{"formula": "Li2P4S11", "sg": "C2", "xc": "r2SCAN", "total magnetic moment per atom [μB/atom]": 0.0}
{"formula": "monoclinic Ti2S3", "sg": "P2_1/m", "xc": "r2SCAN+rVV10", "total magnetic moment per atom [μB/atom]": 0.0}
{"formula": "monoclinic Ga2NbO5", "sg": "P2_1/m", "xc": "r2SCAN", "remark": "the magnetic order is undecided", "total magnetic moment per atom [μB/atom]": 0.1}
{"formula": "Ru2FeAl", "sg": "Fm-3m", "xc": "r2SCAN", "total magnetic moment per atom [μB/atom]": 0.0}
{"formula": "orthorhombic Sr2Mo2N5", "sg": "Pmm2", "xc": "r2SCAN", "total magnetic moment per atom [μB/atom]": 0.0}
{"formula": "Co3Bi", "sg": "P-3", "xc": "r2SCAN+rVV10", "remark": "the magnetic order is undecided", "total magnetic moment per atom [μB/atom]": 1.4}
{"formula": "tetragonal Bi2Ni2O5", "sg": "I4/mmm", "xc": "r2SCAN+U+rVV10", "total magnetic moment per atom [μB/atom]": 0.0}
{"formula": "LaMo3N5", "sg": "P21", "xc": "r2SCAN", "total magnetic moment per atom [μB/atom]": 0.0}
{"formula": "orthorhombic ZnSiO3", "sg": "Fmmm", "xc": "r2SCAN", "total magnetic moment per atom [μB/atom]": 0.0}
{"formula": "monoclinic Sr2YbSi3O9", "sg": "C2/c", "xc": "HSEsol", "total magnetic moment per atom [μB/atom]": 0.0}
{"formula": "monoclinic Cs2HgS2", "sg": "C2/m", "xc": "r2SCAN+rVV10", "total magnetic moment per atom [μB/atom]": 0.0}
{"formula": "monoclinic Pt2MoO7", "sg": "P2_1/c", "xc": "r2SCAN", "total magnetic moment per atom [μB/atom]": 0.0}
{"formula": "triclinic Ag2Zn2O5", "sg": "P1", "xc": "r2SCAN", "total magnetic moment per atom [μB/atom]": 0.0}
{"formula": "tetragonal Ag2Ti(BF4)F7", "sg": "P-4", "xc": "r2SCAN+rVV10", "total magnetic moment per atom [μB/atom]": 0.0}
{"formula": "Y4Ge", "sg": "P-3m1", "xc": "r2SCAN", "remark": "the magnetic order is undecided", "total magnetic moment per atom [μB/atom]": 0.0}
{"formula": "trigonal CrHfNSe2", "sg": "P321", "xc": "r2SCAN+rVV10", "remark": "the magnetic order is undecided", "total magnetic moment per atom [μB/atom]": 0.6}
{"formula": "orthorhombic Li5N", "sg": "Pmmm", "xc": "r2SCAN", "total magnetic moment per atom [μB/atom]": 0.0}
{"formula": "cubic WSi", "sg": "Pm-3m", "xc": "r2SCAN", "total magnetic moment per atom [μB/atom]": 0.0}
{"formula": "rhombohedral NiMnTi2O6", "sg": "R3", "xc": "r2SCAN+U", "total magnetic moment per atom [μB/atom]": 0.3}
{"formula": "Cu2In2O5", "sg": "Pna21", "xc": "r2SCAN+U", "total magnetic moment per atom [μB/atom]": 0.0}
{"formula": "tetragonal La2NbO5", "sg": "P4_2/m", "xc": "r2SCAN", "total magnetic moment per atom [μB/atom]": 0.0}
{"formula": "cubic HfFe3Co4", "sg": "Im-3m", "xc": "r2SCAN", "total magnetic moment per atom [μB/atom]": 1.9}
{"formula": "monoclinic Ni3Cr2O6", "sg": "C2/m", "xc": "r2SCAN+U", "total magnetic moment per atom [μB/atom]": 0.0}
{"formula": "monoclinic Ag2Ir2O5", "sg": "P2/m", "xc": "r2SCAN", "remark": "the magnetic order is undecided", "total magnetic moment per atom [μB/atom]": 0.0}
{"formula": "cubic VFe2Ir", "sg": "F-43m", "xc": "r2SCAN", "total magnetic moment per atom [μB/atom]": 1.3}
{"formula": "tetragonal PaMn2GaSn", "sg": "I4mm", "xc": "r2SCAN", "total magnetic moment per atom [μB/atom]": 0.2}
{"formula": "tetragonal Cr7Ge", "sg": "P-4m2", "xc": "PBEsol", "total magnetic moment per atom [μB/atom]": 0.3}
{"formula": "MgZrTe3", "sg": "I41/amd", "xc": "r2SCAN+rVV10", "total magnetic moment per atom [μB/atom]": 0.0}
{"formula": "FeScSb2O6", "sg": "P-1", "xc": "r2SCAN+U+rVV10", "total magnetic moment per atom [μB/atom]": 0.0}
{"formula": "trigonal Fe5Pt", "sg": "P-3m1", "xc": "r2SCAN", "total magnetic moment per atom [μB/atom]": 2.5}
{"formula": "rhombohedral CaNiSnN2", "sg": "R3m", "xc": "r2SCAN", "total magnetic moment per atom [μB/atom]": 0.0}
{"formula": "rhombohedral Ag2MgO2", "sg": "R-3m", "xc": "r2SCAN", "remark": "the magnetic order is undecided", "total magnetic moment per atom [μB/atom]": 0.0}